gaseous MoCl5(C2H4) | PBE0-D3(BJ) | shortest center-to-ligand Mo-Cl distance: 2.231 Å | d_max(Mo-Cl), center to ligand: 2.312 Å | Mo-C bond distance, center to ligand: 2.765 Å | intrinsic atomic orbital (IAO) charge of the central Mo atom: 1.22 e | QTAIM atomic charge q(Mo) at the central atom: 2.11 e
gaseous MoCl4(PMe3)2⁺, doublet, cation of: tetrachlorobis(trimethylphosphine)molybdenum | ωB97X-D3(BJ) | distance from the Mo centre to the nearest ligand Cl atom: 2.272 Å | largest Mo–Cl separation between centre and ligand: 2.293 Å | centre-to-ligand Mo–P distance: 2.500 Å | θ_min(Cl–Mo–Cl): 82 deg | widest Cl–Mo–Cl angle: 138 deg | smallest Cl–Mo–P bond angle: 78 deg
gaseous MoCl3⁻, quintet, anion of: molybdenum trichloride | ωB97X-D3(BJ) | distance from the Mo centre to the nearest ligand Cl atom: 2.350 Å | largest Mo–Cl separation between centre and ligand: 2.400 Å | θ_min(Cl–Mo–Cl): 102 deg | widest Cl–Mo–Cl angle: 147 deg
gaseous MoCl3(NEt2)⁺, doublet, cation of: trichloro(diethylamido)molybdenum | ωB97X-D3(BJ) | distance from the Mo centre to the nearest ligand Cl atom: 2.180 Å | largest Mo–Cl separation between centre and ligand: 2.199 Å | distance between Mo and N: 1.815 Å | θ_min(Cl–Mo–Cl): 110 deg | widest Cl–Mo–Cl angle: 117 deg | smallest Cl–Mo–N bond angle: 103 deg
gaseous MoCl4(NCMe), name: (acetonitrile)tetrachloromolybdenum | ωB97X-D3(BJ) | distance from the Mo centre to the nearest ligand Cl atom: 2.248 Å | largest Mo–Cl separation between centre and ligand: 2.275 Å | distance between Mo and N: 2.217 Å | θ_min(Cl–Mo–Cl): 96 deg | widest Cl–Mo–Cl angle: 119 deg | smallest Cl–Mo–N bond angle: 84 deg
gaseous MoCl4(NCMe)⁻, quartet, anion of: (acetonitrile)tetrachloromolybdenum | ωB97X-D3(BJ) | distance from the Mo centre to the nearest ligand Cl atom: 2.332 Å | largest Mo–Cl separation between centre and ligand: 2.406 Å | distance between Mo and N: 2.176 Å | θ_min(Cl–Mo–Cl): 94 deg | widest Cl–Mo–Cl angle: 154 deg | smallest Cl–Mo–N bond angle: 84 deg
gaseous MoCl5(NHMe)⁺, doublet, cation of: pentachloro(methylamido)molybdenum | ωB97X-D3(BJ) (remark: the ion is at best metastable) | distance from the Mo centre to the nearest ligand Cl atom: 2.170 Å | largest Mo–Cl separation between centre and ligand: 2.241 Å | distance between Mo and N: 2.223 Å | θ_min(Cl–Mo–Cl): 88 deg | widest Cl–Mo–Cl angle: 162 deg | smallest Cl–Mo–N bond angle: 80 deg
gaseous MoCl3(NH2)⁻, quartet, anion of: amidotrichloromolybdenum | ωB97X-D3(BJ) | distance from the Mo centre to the nearest ligand Cl atom: 2.346 Å | largest Mo–Cl separation between centre and ligand: 2.404 Å | distance between Mo and N: 1.933 Å | θ_min(Cl–Mo–Cl): 97 deg | widest Cl–Mo–Cl angle: 157 deg | smallest Cl–Mo–N bond angle: 93 deg
gaseous MoCl5(PH3) | PBE0-D3(BJ) | shortest center-to-ligand Mo-Cl distance: 2.225 Å | d_max(Mo-Cl), center to ligand: 2.318 Å | Mo-P bond distance, center to ligand: 2.585 Å | intrinsic atomic orbital (IAO) charge of the central Mo atom: 1.14 e | QTAIM atomic charge q(Mo) at the central atom: 2.06 e
gaseous MoCl5⁻, triplet, anion of: molybdenum pentachloride | ωB97X-D3(BJ) | distance from the Mo centre to the nearest ligand Cl atom: 2.263 Å | largest Mo–Cl separation between centre and ligand: 2.380 Å | θ_min(Cl–Mo–Cl): 90 deg | widest Cl–Mo–Cl angle: 180 deg
gaseous MoCl4(NH2)⁻, triplet, anion of: amidotetrachloromolybdenum | ωB97X-D3(BJ) | distance from the Mo centre to the nearest ligand Cl atom: 2.303 Å | largest Mo–Cl separation between centre and ligand: 2.400 Å | distance between Mo and N: 1.885 Å | θ_min(Cl–Mo–Cl): 91 deg | widest Cl–Mo–Cl angle: 174 deg | smallest Cl–Mo–N bond angle: 87 deg
gaseous MoCl3(NMe2)⁺, doublet, cation of: trichloro(dimethylamido)molybdenum | ωB97X-D3(BJ) | distance from the Mo centre to the nearest ligand Cl atom: 2.178 Å | largest Mo–Cl separation between centre and ligand: 2.194 Å | distance between Mo and N: 1.822 Å | θ_min(Cl–Mo–Cl): 110 deg | widest Cl–Mo–Cl angle: 117 deg | smallest Cl–Mo–N bond angle: 104 deg
gaseous MoCl2Br⁻, quintet, anion of: bromodichloromolybdenum | ωB97X-D3(BJ) | distance from the Mo centre to the nearest ligand Cl atom: 2.348 Å | largest Mo–Cl separation between centre and ligand: 2.391 Å | distance between Mo and Br: 2.541 Å | smallest Br–Mo–Cl bond angle: 113 deg | largest Br–Mo–Cl bond angle: 146 deg | Cl-Mo-Cl bond angle: 101 deg
gaseous MoCl4(NCMe)⁺, doublet, cation of: (acetonitrile)tetrachloromolybdenum | ωB97X-D3(BJ) | distance from the Mo centre to the nearest ligand Cl atom: 2.181 Å | largest Mo–Cl separation between centre and ligand: 2.188 Å | distance between Mo and N: 2.217 Å | θ_min(Cl–Mo–Cl): 96 deg | widest Cl–Mo–Cl angle: 126 deg | smallest Cl–Mo–N bond angle: 84 deg
gaseous MoCl4(PMe3)⁺, doublet, cation of: tetrachloro(trimethylphosphine)molybdenum | ωB97X-D3(BJ) | distance from the Mo centre to the nearest ligand Cl atom: 2.153 Å | largest Mo–Cl separation between centre and ligand: 2.245 Å | distance between Mo and P: 2.503 Å | θ_min(Cl–Mo–Cl): 88 deg | widest Cl–Mo–Cl angle: 134 deg | smallest Cl–Mo–P bond angle: 78 deg
gaseous MoCl4(OH)⁺, singlet, cation of: tetrachloro(hydroxo)molybdenum | ωB97X-D3(BJ) | distance from the Mo centre to the nearest ligand Cl atom: 2.163 Å | largest Mo–Cl separation between centre and ligand: 2.251 Å | distance between Mo and O: 1.799 Å | θ_min(Cl–Mo–Cl): 83 deg | widest Cl–Mo–Cl angle: 123 deg | smallest Cl–Mo–O bond angle: 82 deg